formula & symmetry & system & method & remark & result \\
\hline
amorphous In-Zn oxide (In:Zn = 2:1) & - & In atom (bonded to 6 O at 2.07 to 2.31 Å), defect-free, quenched sample 5 & r²SCAN & such values missed their lab check, which had only other elements; a learned potential made the glass & ¹¹⁵In C_Q -157 MHz; quadrupolar asymmetry 0.79 \\
reaction Sc(Me-amd)3* → Sc(Me-amd)2* + Me-amd* on Al/Sc-terminated Al3Sc(111) precovered with 6.9 CH3 per nm² & - & 2.03 nm² cell, Me-amd: N,N'-dimethylacetamidinate & optB88-vdW//rev-vdW-DF2 & the same calculation in rev-vdW-DF2 missed its lab check on clean surfaces' barriers; the layer rearranges into a higher form than its reference, and a lower one may exist; no saddle, and the path may rise further & barrier along the proposed path, relative to the adsorbed reactant 1.28 eV; maximum energy along the proposed reaction path, relative to the gas-phase reactant 0.04 eV \\
Hf/N-terminated HfN(100) with adsorbed CO & - & - & rev-vdW-DF2 & this method missed its lab check & ΔE$_{ads}$ (negative for stable adsorption) -1.16 eV; formation energy w.r.t. CH$_{4}$(g) + H$_{2}$O(g) + H$_{2}$(g) 1.59 eV \\
C dangling bond (backed by three Si, a C adatom over a second-layer C) near the interface of SiO2 on the polar faces of 4H-SiC (model 2) & - & 0.5 Å into the amorphous SiO2 from interface 1, the Si face, (0001), of 4H-SiC against SiO2, total charge 0, reaction: C• + H2 → C-H + H & HISS & one path at one site in one model; the released atom ends up bonded, not free; the same calculation in HSE06 missed its lab check & energy of the reaction-path starting point relative to the neutral dangling bond and H$_{2}$ at infinite separation 0.46 eV; energy of the transition state with respect to the neutral dangling bond plus free H$_{2}$ 0.76 eV; formation energy of the final state from the neutral dangling bond and gas-phase H$_{2}$ -2.51 eV \\
first-order saddle point on the gas-phase protolysis pathway from MoOCl$_{3}$I + HI to MoOCl$_{2}$I$_{2}$ + HCl & - & singlet pathway & ωB97X-D3(BJ) & - & bond-breaking Mo···Cl distance 2.54 Å; Mayer bond order of the breaking Mo–Cl bond 0.72; bond-breaking H···I distance 1.70 Å; Mayer bond order of the breaking H–I bond 0.73; Mo-I distance (forming bond) 2.98 Å; Mo–I Mayer bond order (forming bond) 0.57 \\
Ga on Al's site near the interface of Al2O3 on Al0.25Ga0.75N(0001) & - & 4.8 Å into the amorphous Al2O3 from interface 1, the Ga face, (0001), of Al0.25Ga0.75N against Al2O3, at a site bonded to 4 O, Fermi level at the VBM of Al0.25Ga0.75N, against α-Ga and fcc Al & HISS & one site in one model; a hybrid's energy for a metal is a doubtful reference; not checked against measurements & formation energy of the 0 charge state 2.88 eV; formation energy of the -1 charge state 7.61 eV; formation energy of the -2 charge state 11.52 eV \\
amorphous In-Ga-Zn oxide (In:Ga:Zn = 3:2:1) & - & O atom (bonded to 2 In and 1 Ga; 3.28 Å from the defect) at interstitial H (charge -1; as a hydroxyl; nearest metals Ga at 2.5 Å, In at 2.7 Å, In at 2.9 Å, In at 2.9 Å and In at 3.0 Å) & r²SCAN & not checked against measurements; a learned potential made the glass; it may ionize in a larger cell; metals trap two of the electrons, and in HSE06 such forms are almost never as stable as charge +1; includes a lasting rearrangement of the glass; without the cell's charged background, about 0.2 eV higher per unit of positive charge; with the core hole its sign may differ & O 1s binding energy shift without final-state effects, relative to the O average in the defect-free film -0.35 eV; O 1s BE shift (initial state only, same atom, defective minus pristine) -0.27 eV \\
HfZrO4 & Pc & Cr on Hf's site, polar orthorhombic phase, Hf and Zr in alternate (001) planes, charge -1, spin 3/2, about C1 symmetry, nucleus: O with 1 Cr at 2.05 Å, 1 Zr at 2.12 Å and 1 Hf at 2.13 Å, 2.05 Å from the atom with the most spin & HSE & the sign means little, as η is near 1 & oxygen-17 quadrupole coupling constant (QCC) -2.46 MHz; η$_{EFG}$ 0.97 \\
H_i near the Si$_{3}$N$_{4}$/Al$_{0.25}$Ga$_{0.75}$N interface, both polar faces of Al$_{0.25}$Ga$_{0.75}$N & - & 5.7 Å into the amorphous Si3N4 from interface 2, the N face, (000-1), of Al0.25Ga0.75N against Si3N4, bonded to 1 N at charge +1, bonded to 1 Si at charge -1, Fermi level at the VBM of Al0.25Ga0.75N, against H2 molecules & HISS & one site in one model; not checked against measurements & formation energy of the +1 charge state -2.75 eV \\
Ge-Ge bond cleavage in Ge(GeH$_{3}$)(OH)$_{2}$-GeH$_{3}$ (a cluster model of germanium) by HF$_{2}$⁻ in aqueous solution & - & no added explicit waters, c(etchant) = 1 mol dm⁻³, via an associative pathway & ωB97M-V/C-PCM//B3LYP-D4 & this method missed its lab check; with so few waters the barrier may be far off; ωB97M-V's barriers for Ge and SiGe are far above those from measured etch rates & Gibbs free energy of activation ΔG‡ at 25 °C for the greatest climb from the reactants or any previously reached minimum 95.5 kJ mol⁻¹; log10 of the Eyring rate constant per bond (s⁻¹) at 25 °C and 1 M etchant -3.9 \\
bare Si$_{0.5}$Ge$_{0.5}$(100) in the p(2×2) buckled-dimer reconstruction & - & C atom (bonded to 3 H and N; one of 4 alike) of intact adsorbed SiMe2(NMe2)2, adsorption density 0.82 nm⁻² & r²SCAN+rVV10 & one random arrangement of the alloy; at best metastable, as a reacted form is lower & shortest C–H bond 1.09 Å; longest C–H bond 1.10 Å; bond length d(C-N) 1.45 Å; perpendicular height above the outermost heavy atom of the adsorbate-free substrate 5.1 Å \\
NiSi2 & Fm-3m & Li on Si's site, rich limits set by the pure elements or spontaneous vacancies, ignoring other compounds & RPBE on r²SCAN geometries & not checked against measurements; may not be converged with the cell's size & solution energy of Li under Ni-rich conditions, relative to bulk Li -1.25 eV; solution energy of Li under Si-rich conditions, relative to bulk Li -0.78 eV \\
4H-SiC & P6$_{3}$mc, #186 & complex of sulfur replacing carbon and vanadium replacing silicon, 4H polytype, charge +2, spin 1/2, on the quasi-cubic site of C and the quasi-cubic site of Si, about Cs symmetry, nucleus: C with 4 Si at 1.86 to 1.89 Å, 4.01 Å from the atom with the most spin, mean of 2 alike & HSE & - & A$_{iso}$(¹³C) 6.66 MHz; dipolar part of the ¹³C hyperfine interaction, (A∥ − A$_{iso}$)/2 1.01 MHz; integrated spin magnetization in the atom's Voronoi volume 0.008 electrons; site-projected net spin of s character (PAW sphere) 0.001 electrons; spin-up minus spin-down p occupation in the atom's PAW sphere 0.004 electrons \\
single H atom inserted into amorphous Ru$_{37}$Ta$_{37}$N$_{26}$ & - & over-barrier hopping only, averaged over simulation cells & RPBE + harmonic transition-state theory on rescaled r²SCAN geometries and vibrations & not checked against measurements; for H in metallic glasses such barriers are mostly above the measured ones; a learned potential made the glass; may be off by several orders of magnitude & diffusion coefficient at 25 °C as log₁₀(D/(m²/s)) -19.1; diffusion coefficient at 100 °C as log₁₀(D/(m²/s)) -16.5; diffusion coefficient at 400 °C as log₁₀(D/(m²/s)) -12.1 \\
a 2-atom Nb cluster on hydroxylated α-Al2O3(0001), with 15.3 bridging OH per nm² & - & lowest flat-lying form & r²SCAN+rVV10 & may include a change of the surface itself & minimum intra-cluster Nb-Nb bond length 2.11 Å; nearest-neighbor distance to a surface O atom 2.27 Å; Bader charge transfer from the cluster to the support (positive when the cluster loses electrons) 0.19 e; cluster net spin magnetic moment from Hirshfeld analysis 0.0 Bohr magnetons; metal–support adhesion energy of the whole cluster, with the free cluster held in its adsorbed shape (positive if bound) 2.05 eV \\
AlRu & Pm-3m, #221 & substrate-free layer, 1.12 nm thick, parallel to the (111) plane, ordered array of 6.5 fluorine adatoms per nm² on the upper face of 13 atomic layers ending in aluminum on both sides & r²SCAN & - & density of states at the Fermi energy per conductor atom 0.906 states/(eV atom) \\
cubic Y$_{2}$O$_{3}$ & - & point defect Sn$_{Y}$, charge -2, spin 1/2, on the Y site with 6 O at a mean 2.28 Å, about C3 symmetry, nucleus: Sn with 3 O at 2.39 to 2.40 Å, part of the defect and with the most spin & DD-PBE0 on HSE06 geometries & this charge is never the stable one & integrated spin magnetization in the atom's Voronoi volume 0.428 electrons \\
gaseous Dy(C9H19O4Si2)3(py) (C9H19O4Si2 has SMILES C[Si](C)(C)OC(=O)C=C([O-])O[Si](C)(C)C) & - & from the crystal with space group C2/c, 4 formula units per primitive cell & rev-vdW-DF2 & - & molecular dipole moment 5.71 D; mean Dy-O bond length 2.284 Å; mean Dy-N bond length 2.549 Å \\
GaAs & - & B$_{Ga}$–V$_{As}$ center, charge +3, atom: Ga with 3 As at 2.39 Å, 3.0 Å from the defect & HSE06 ΔSCF on r²SCAN geometries & such values missed their lab check, which had only other elements; one k-point can split like atoms by about 0.3 eV & Ga 2p core-level binding energy shift from the defect-free crystal 1.24 eV \\
a-Al$_{2}$O$_{3}$ on a-InGaZn$_{4}$O$_{7}$ & - & O atom (bonded to 3 Al at 1.78 to 1.85 Å; 5.7 Å from the defect's centre; 2.4 Å into the amorphous Al2O3 from the interface) at interstitial O (charge -2; 0.3 Å into the amorphous Al2O3 from the interface) in a stack & HSE06 ΔSCF & atoms' shifts narrowly missed their lab check; one small model of the interface; includes a wider rearrangement of the stack; atoms move off their sites & O 1s XPS peak shift toward higher binding energy from the average position inside the amorphous Al$_{2}$O$_{3}$ before the defect is introduced -0.71 eV \\
a-SiO$_{2}$ with 4.1 Si-CH$_{3}$ groups/nm² & - & etch step (*O)2Si(CH3)2 + HF(g) + NH3(g) → (*O)SiF(CH3)2 + *OH + NH3(g) (HF breaking the Si-O back bond, with NH3 as the proton's relay), at the Si atom initially bonded to two O (1.64, 1.65 Å) and two C (1.84, 1.85 Å), 1.64 Å bond cleaved, 1.45 nm² surface cell & HSE06-D3(BJ)//r²SCAN+rVV10 & r2SCAN+rVV10 missed its lab check on barriers; may include the release of crowding strain; one patch of a glass that a learned potential made; one site of one small amorphous model & E$_{a}$ (from the adsorbed state) 1.01 eV; transition state energy E$_{TS}$ referenced to the free reactants -0.20 eV; activation energy of the reverse reaction starting from the adsorbed products 0.81 eV \\
amorphous indium-gallium oxide (3:1 In:Ga) & - & O atom (bonded to 3 In; 2.67 Å from the defect) at an O vacancy with one H 2.6 Å away (charge -1; as H on metal; the missing O was bonded to 3 In; the metals nearest to the vacant site are In at 1.6 Å, In at 2.2 Å, In at 2.5 Å, In at 2.8 Å and Ga at 3.0 Å) & r²SCAN & not checked against measurements; a learned potential made the glass; it may ionize in a larger cell; metals trap two of the electrons, and in HSE06 such forms are almost never as stable as charge +1; without the cell's charged background, about 0.2 eV higher per unit of positive charge; with the core hole its sign may differ & O 1s binding energy shift without final-state effects, relative to the O average in the defect-free film -0.27 eV; O 1s BE shift (initial state only, same atom, defective minus pristine) 0.05 eV \\
a-ZrO$_{2}$ on a-SiO$_{2}$ & - & O atom (bonded to 1 Si at 1.63 Å and 2 Zr at 2.12 to 2.19 Å; 5.0 Å from the defect's centre; 0.1 Å into the amorphous ZrO2 from the interface) at an O vacancy (charge 0; 2.8 Å into the amorphous ZrO2 from the interface) in a stack & PBEsol ΔSCF on HSE06 geometries & atoms' shifts narrowly missed their lab check; one small model of the interface; includes a wider rearrangement of the stack; atoms move off their sites & O 1s chemical shift relative to the same atom in the absence of the defect 0.66 eV; initial-state O 1s binding energy shift relative to the same atom in the defect-free structure 0.86 eV; final-state term of ΔE$_{B}$(O 1s) relative to the same atom in the defect-free model -0.20 eV \\
a free-standing (111) film of 5 cation layers cut from cubic (Fm-3m) ZrO2 & - & with 2 × (O replaced by NH) on each face per 45 Å² cell & r²SCAN on r²SCAN+rVV10 geometries & not checked against measurements & energy of the parent bulk crystal relative to the bulk monoclinic (P21/c) phase 167.6 meV per cation \\
bare β-Ga2O3(010) & - & Cl atom (in Cl3Ti; bonded to Ti) of the adsorbed product of the step TiCl4 → TiCl3* + Cl*, coverage 0.73 per nm² & r²SCAN+rVV10 & the surface is metastable, as it has a lower form; the product may have lower forms & bond length d(Cl-Ti) 2.18 Å; perpendicular height above the outermost heavy atom of the adsorbate-free substrate 3.2 Å \\
distorted cubic TaN(100) without adsorbates & - & F atom (bonded to C; F-C 1.35 Å; one of 2 alike) of intact adsorbed hexafluorobutadiene, adsorption density 0.65 nm⁻² & r²SCAN on r²SCAN+rVV10 geometries & the thin slab distorts; the surface is metastable, as it has a lower form; at best metastable, as a reacted form is lower & atoms-in-molecules (AIM) charge on F in the ground state -0.65 e; Bader charge on F in the core-hole state, including the charge of the hole 0.01 e; extra electrons in the adsorbate's Bader volumes with the core hole relative to the ground state (overestimate of charge transfer) 0.63; initial-state ΔBE(F 1s) range across like atoms (max − min) 0.21 eV \\
gaseous OsC8F6HN2O3 in the saturated vapor over solid Os2(C5HF6N2)2(CO)6 (C5HF6N2 has SMILES FC(F)(F)c1cc(C(F)(F)F)[n-]n1) & - & molecular solid, P-421m, 2 f.u. per primitive cell & r²SCAN-D4//rev-vdW-DF2 & the same calculation in rev-vdW-DF2 missed its lab check on differences between like compounds; melting and decomposition are ignored; this method overstates metal-organics' vapor pressures, on average over tenfold & amount fraction at the temperature at which the equilibrium vapour pressure is 1 Torr 6e-23 \\
grain-boundary diffusion of Si along the (11-23)[1-100] symmetric tilt boundary of hcp Ru & - & - & r²SCAN & this method missed its lab check & excess energy of Si on a substitutional site over the most favorable Si configuration there 0.00 eV; energy difference between the substitutional Si–vacancy pair on Ru sites and the most stable state of Si there 1.29 eV; relative stability of the Si interstitial/interstitialcy (energy above the lowest-energy Si state there) 0.69 eV \\
GaP & - & S$_{P}$–V$_{Ga}$ center, charge -1, spin 1/2, about Cs symmetry, nucleus: S with 3 Ga at 2.34 to 2.35 Å, part of the defect, 3.77 Å from the atom with the most spin & DD-PBE0 on HSE06 geometries & the isotropic part lacks core polarization & ³³S Fermi contact hyperfine coupling -0.91 MHz; anisotropic ³³S hyperfine parameter b (A∥ = a + 2b) 0.36 MHz \\
elementary step Ir(CH$_{2}$CHCH$_{2}$)$_{3}$* → Ir(CH$_{2}$CHCH$_{2}$)$_{2}$* + CH$_{2}$CHCH$_{2}$* over Ir(111) in the presence of 3.7 preadsorbed CH$_{3}$C species per nm² & - & periodic surface cell of 1.61 square nanometres & optB88-vdW//rev-vdW-DF2 & the same calculation in rev-vdW-DF2 missed its lab check on clean surfaces' barriers; it binds differently on the clean surface; the clean surface's cell may differ in width; the clean surface's value is doubtful & ΔΔE_TS (covered − clean, each vs. gas phase) 1.41 eV \\
vacant Si site near the interface of Al$_{2}$O$_{3}$ on 4H-SiC(0001) & - & 3-C, 1-O bonded site 0.8 Å into 4H-SiC from interface 1, Si face (0001) against Al$_{2}$O$_{3}$ & HSE & one site in one model; a metastable level; the defect moves or rebonds away from this site; this method missed its lab check & ε(+2/+1) − E$_{VBM}$, 4H-SiC 1.94 eV; depth of the +2/+1 charge transition level below the conduction band edge of 4H-SiC 1.19 eV; E$_{t}$ − E$_{v}$ (+2/+1), a-Al$_{2}$O$_{3}$ 3.54 eV; E$_{C}$ − E$_{t}$ (+2/+1, a-Al$_{2}$O$_{3}$) 1.90 eV \\
pyridine adsorbed on fluorinated anatase TiO2(001), with 4.7 terminal F per nm² & - & non-dissociative adsorption, θ = 0.78 nm⁻² & r²SCAN+rVV10 & the real surface's reconstruction is left out & shortest interfacial N-Ti bond, adsorbate N to substrate Ti 2.16 Å \\